| crystal | symmetry | system | theory | remark | result |
|---|---|---|---|---|---|
| beta-Ga₂O₃ | #12 | Fe–Ge defect pair (Fe_Ga–Ge_Ga), charge 0, spin 2, on the Ga site with 4 O at a mean 1.84 Å and the Ga site with 6 O at a mean 2.00 Å, about C1 symmetry, nucleus: O with 2 Ga at 1.81 Å and 1 Fe at 2.00 Å, 2.0 Å from the atom with the most spin | DD-PBE0 on HSE06 geometries | - | isotropic ¹⁷O hyperfine coupling a -13.2 MHz; axial ¹⁷O hyperfine coupling b (A∥ = a + 2b) -1.17 MHz; quadrupole coupling eQVzz/h of ¹⁷O 5.85 MHz; net spin on the atom (in its Voronoi cell) 0.059 electrons |
| GaAs | - | B–O defect pair (B_Ga–O_As), charge 0, spin 1/2, about C3v symmetry, nucleus: O with 3 Ga at 1.99 Å, part of the defect, 3.58 Å from the atom with the most spin | DD-PBE0 on HSE06 geometries | this charge is never the stable one | isotropic ¹⁷O hyperfine coupling a -49.2 MHz; axial ¹⁷O hyperfine coupling b (A∥ = a + 2b) -1.07 MHz; quadrupole coupling eQVzz/h of ¹⁷O 7.41 MHz; net spin on the atom (in its Voronoi cell) 0.030 electrons |
| monoclinic HfO2 | P21/c | Te on O's site, charge +1, spin 1/2, on the O site with 3 Hf at a mean 2.08 Å, about C1 symmetry, nucleus: O with 3 Hf at 2.09 to 2.34 Å, 2.43 Å from the atom with the most spin | PBEsol on HSE06 geometries | this charge is never the stable one | isotropic ¹⁷O hyperfine coupling a -39.6 MHz; axial ¹⁷O hyperfine coupling b (A∥ = a + 2b) -20.8 MHz; quadrupole coupling eQVzz/h of ¹⁷O 1.68 MHz; net spin on the atom (in its Voronoi cell) 0.135 electrons |
| baddeleyite (ZrO₂) | - | N–Si defect pair (N_O–Si_Zr), charge +2, spin 1/2, on the O site with 3 Zr at a mean 2.09 Å, about C1 symmetry, nucleus: O with 3 Zr at 2.05 to 2.15 Å, 2.69 Å from the atom with the most spin | PBEsol on HSE06 geometries | - | isotropic ¹⁷O hyperfine coupling a -2.98 MHz; axial ¹⁷O hyperfine coupling b (A∥ = a + 2b) -2.37 MHz; net spin on the atom (in its Voronoi cell) 0.014 electrons |